Simulation summary

| compound | case | functional | remark | result |
|---|---|---|---|---|
| bare α-quartz SiO2(0001), closed by siloxane bridges | Cl atom (bonded to Al) of intact adsorbed AlMe2Cl, coverage 0.70 per nm² | r2SCAN+rVV10 | - | bonded Cl–Al distance 2.14 angstrom; height relative to the topmost heavy atom of the surface before adsorption 2.7 angstrom |
| bare cubic TaN(100), distorted | Cl atom (bonded to Al, and to Ta of the surface) of intact adsorbed AlMe2Cl, coverage 0.65 per nm² | r2SCAN+rVV10 | the thin slab distorts; the surface is metastable, as it has a lower form | bonded Cl–Al distance 2.27 angstrom; Cl–Ta bond length to the surface 2.61 angstrom; height relative to the topmost heavy atom of the surface before adsorption 2.0 angstrom |